Computed values

- bare Co(0001) slab, surface Co atom (bonded to 9 Co, and to C of the adsorbate; 0.1 Å above the adsorbate-free surface's top heavy atom; one of 3 alike) beside reacted AlMe2Cl (split into CH3Al (on Co), CH3 (on Co) and Cl (on Co)), coverage 1.19 per nm²: r2SCAN+rVV10 (remark: other products may be lower) shortest Co–Co bond length 2.42 Å, length of the longest cobalt–cobalt bond 2.49 Å, d(Co–C_ads) 2.16 Å
- low-density non-crystalline InGaZnO4 (mass density 5.53 g/cm³), In atom (with a share of the trapped electrons; neighbours O at 2.08, 2.27 and 2.52 Å; nearest metal Ga at 2.68 Å; 3.38 Å from the defect) at an O vacancy holding one H (charge -1; as H on metal; the missing O was bonded to 2 In, 1 Ga and 1 Zn; nearest metals Zn at 1.9 Å, Ga at 2.0 Å, In at 2.6 Å, In at 2.8 Å and Ga at 3.2 Å): LAK ΔSCF on r2SCAN geometries (remark: not checked against measurements; a learned potential made the glass; metals trap two of the electrons, and in HSE06 such forms are almost never as stable as charge +1; without the cell's charged background, about 0.2 eV higher per unit of positive charge) In 3d binding energy relative to the average for indium in the defect-free film -0.32 eV